Simulation summary

Calculations on the 99Ru Mössbauer spectrum of VMnRuSi [No. 216] with DFT (r2SCAN) yield a δ_IS (Ru, rel. to Ru metal) of -0.15 mm/s and a Ru quadrupole coupling constant of 0.00 mm/s.
Calculations on the 99Ru Mössbauer spectrum of V6RuRh [No. 65] with DFT (r2SCAN) yield a δ_IS (Ru, rel. to Ru metal) of 0.25 mm/s, a Ru quadrupole coupling constant of 0.79 mm/s, an EFG tensor eigenvalue V_zz for Ru of 10.2 ×10²¹ V/m² and a η_Q(Ru) of 0.04.
Calculations on the 99Ru Mössbauer spectrum of Hf3NiRu2 [No. 123] with DFT (r2SCAN) yield a δ_IS (Ru, rel. to Ru metal) of -0.06 mm/s, a Ru quadrupole coupling constant of 0.06 mm/s, an EFG tensor eigenvalue V_zz for Ru of 0.81 ×10²¹ V/m² and a η_Q(Ru) of 0.00.
With DFT (r2SCAN), we obtain for the 99Ru Mössbauer spectrum of Mo3RuBe8 [No. 156] a δ_IS (Ru, rel. to Ru metal) of -0.10 mm/s, a Ru quadrupole coupling constant of -0.11 mm/s, an EFG tensor eigenvalue V_zz for Ru of -1.44 ×10²¹ V/m² and a η_Q(Ru) of 0.00.
Calculations on the 99Ru Mössbauer spectrum of ScCo4Ru [No. 216] with DFT (r2SCAN) yield a δ_IS (Ru, rel. to Ru metal) of -0.20 mm/s and a Ru quadrupole coupling constant of 0.00 mm/s.
Calculations on the 99Ru Mössbauer spectrum of NbCoRuAl [No. 216] with DFT (r2SCAN) yield a δ_IS (Ru, rel. to Ru metal) of -0.04 mm/s, a Ru quadrupole coupling constant of -0.04 mm/s, an EFG tensor eigenvalue V_zz for Ru of -0.56 ×10²¹ V/m² and a η_Q(Ru) of 0.00.
Calculations on the 99Ru Mössbauer spectrum of RuS3O9 [No. 9] with DFT (r2SCAN) yield a δ_IS (Ru, rel. to Ru metal) of -0.83 mm/s, a Ru quadrupole coupling constant of -0.82 mm/s, an EFG tensor eigenvalue V_zz for Ru of -10.6 ×10²¹ V/m² and a η_Q(Ru) of 0.26.
With DFT (r2SCAN), we obtain for the 99Ru Mössbauer spectrum of MgNiRuIn [No. 216] a δ_IS (Ru, rel. to Ru metal) of -0.64 mm/s and a Ru quadrupole coupling constant of 0.00 mm/s.